First-principles data

PBEsol on rescaled r2SCAN geometries run on nickel monoaluminide (Pm-3m, cubic), N(i) center, another low-energy site, N with 2 Al and 4 Ni neighbors, 1.43 Å from the nearest ideal Al lattice position (remark: not checked against measurements) finished: ΔE without ZPE vs. the lowest-energy r2SCAN site (N next to 2 Ni and 4 Al) = 0.14 eV
PBEsol on rescaled r2SCAN geometries run on ruthenium metal (P63/mmc, hexagonal), Cl(i) center, competing low-energy geometry, Cl–Ru coordination number 4, d(Cl–nearest ideal Ru site) = 1.50 Å (remark: not checked against measurements; the small cell strains the interstitial, raising its energy) finished: energy above the r2SCAN ground-state configuration (Cl coordinated by 6 Ru, ZPE not included) = 0.18 eV
RPBE on rescaled r2SCAN geometries run on metallic rhodium (Fm-3m, cubic), He(i) center, competing low-energy geometry, He–Rh coordination number 4, d(He–nearest ideal Rh site) = 1.65 Å (remark: not checked against measurements) finished: energy above the r2SCAN ground-state configuration (He coordinated by 6 Rh, ZPE not included) = 0.18 eV
RPBE on rescaled r2SCAN geometries run on AlMo3 (Pm-3n, cubic), O(i) center, another low-energy site, O with 1 Al and 2 Mo neighbors, 1.41 Å from the nearest ideal Al lattice position (remark: not checked against measurements) finished: ΔE without ZPE vs. the lowest-energy r2SCAN site (O next to 1 Al and 3 Mo) = 0.15 eV
r2SCAN run on purple gold (Fm-3m, cubic), H(i) center, additional low-energy H_i geometry, neighbors Au ×1 and Al ×2, nearest perfect-crystal Al site 1.56 Å away (remark: not checked against measurements) finished: ΔE without ZPE vs. the lowest-energy r2SCAN site (H next to 1 Au and 2 Al) = 0.00 eV
PBEsol on rescaled r2SCAN geometries run on palladium silicide (P-62m, hexagonal), O(i) center, competing low-energy geometry, O–Si coordination number 2, d(O–nearest ideal Si site) = 1.75 Å (remark: not checked against measurements) finished: relative energy (above r2SCAN's most stable site, which has O next to 2 Si, host Si displaced off the lattice sites; without zero-point energy) = -0.11 eV
r2SCAN+rVV10 on rescaled r2SCAN geometries run on Ti2N (P42/mnm), interstitial C, another low site, C next to 6 Ti, 1.78 Å from the nearest ideal Ti site (remark: not checked against measurements; the lowest interstitial has a host atom off its site, which may take a high barrier to reach) finished: relative energy (above r2SCAN's most stable site, which has C next to 6 Ti, host N displaced off the lattice sites; without zero-point energy) = 0.08 eV
r2SCAN run on titanium trialuminide (I4/mmm, tetragonal), O(i) center, another low-energy site, O with 3 Al and 1 Ti neighbors, 1.61 Å from the nearest ideal Al lattice position (remark: not checked against measurements) finished: ΔE without ZPE vs. the lowest-energy r2SCAN site (O next to 3 Al and 2 Ti) = 0.10 eV
r2SCAN+rVV10 on rescaled r2SCAN geometries run on AlTa2C (P63/mmc, hexagonal), H(i) center, a further low-energy configuration, hydrogen surrounded by 3 tantalum, 3 aluminum and 1 carbon atoms, 2.09 Å off the nearest undisplaced tantalum position (remark: not checked against measurements) finished: ΔE without ZPE vs. the lowest-energy r2SCAN site (H next to 3 Al and 2 Ta) = 0.00 eV
RPBE on rescaled r2SCAN geometries run on scandium trialuminide (Pm-3m, cubic), H(i) center, competing low-energy geometry, H–Al coordination number 6, d(H–nearest ideal Al site) = 2.04 Å (remark: not checked against measurements) finished: ΔE without ZPE vs. the lowest-energy r2SCAN site (H next to 2 Al and 2 Sc) = 0.29 eV
r2SCAN run on TiSi2 (Fddd), interstitial He, another low site, He next to 2 Ti and 1 Si, 1.34 Å from the nearest ideal Si site (remark: not checked against measurements) finished: energy above the r2SCAN ground-state configuration (He coordinated by 1 Ti and 2 Si, host Si displaced from its lattice position, ZPE not included) = 0.04 eV
r2SCAN run on platinum dialuminide (Fm-3m, cubic), Cl(i) center, alternative low-energy site, Cl kicks out a host Al atom and occupies its site, coordinated by 4 Pt and 4 Al, 0.41 Å from the nearest ideal Al position, with host Al displaced off-lattice (remark: not checked against measurements; a lower, broken-up form of the interstitial isn't counted) finished: energy above the r2SCAN ground-state configuration (Cl coordinated by 3 Pt and 4 Al, host Al displaced from its lattice position, ZPE not included) = 0.03 eV
r2SCAN run on titanium mononitride (Fm-3m, cubic), Ar(i) center, another low site, Ar takes a site of N and pushes that atom out, Ar next to 4 N and 6 Ti, host N displaced off the lattice sites, 0.55 Å from the nearest ideal N site (remark: not checked against measurements; the small cell strains the interstitial, raising its energy) finished: relative energy (above r2SCAN's most stable site, which has Ar next to 6 N and 6 Ti, host N displaced off the lattice sites; without zero-point energy) = 0.07 eV
RPBE on rescaled r2SCAN geometries run on divanadium nitride (P-31m, trigonal), H(i) center, another low-energy site, H with 6 V and 2 N neighbors, 1.96 Å from the nearest ideal V lattice position (remark: not checked against measurements) finished: ΔE without ZPE vs. the lowest-energy r2SCAN site (H next to 6 V and 2 N) = 0.05 eV
r2SCAN run on ditantalum nitride (P-31m, trigonal), Cl(i) center, another low-energy site, Cl with 6 Ta and 8 N neighbors, 2.16 Å from the nearest ideal Ta lattice position (remark: not checked against measurements; the lowest interstitial has a host atom off its site, which may take a high barrier to reach) finished: energy above the r2SCAN ground-state configuration (Cl coordinated by 6 Ta and 1 N, host N displaced from its lattice position, ZPE not included) = 0.03 eV
r2SCAN+rVV10 on rescaled r2SCAN geometries run on W2C (P-31m), interstitial H, another low site, H takes a site of C and pushes that atom out, H next to 6 W, host C displaced off the lattice sites, 0.42 Å from the nearest ideal C site (remark: not checked against measurements) finished: ΔE without ZPE vs. the lowest-energy r2SCAN site (H next to 6 W and 2 C) = 0.26 eV
r2SCAN run on tantalum disilicide (P6222, hexagonal), F(i) center, another low-energy site, F with 2 Si and 1 Ta neighbors, 1.16 Å from the nearest ideal Si lattice position (remark: not checked against measurements) finished: ΔE without ZPE vs. the lowest-energy r2SCAN site (F next to 1 Si and 2 Ta) = 0.16 eV
RPBE on rescaled r2SCAN geometries run on rhodium aluminide (Pm-3m, cubic), N(i) center, another low-energy site, N with 2 Al and 4 Rh neighbors, 1.49 Å from the nearest ideal Al lattice position (remark: not checked against measurements) finished: ΔE without ZPE vs. the lowest-energy r2SCAN site (N next to 2 Rh and 4 Al) = 0.02 eV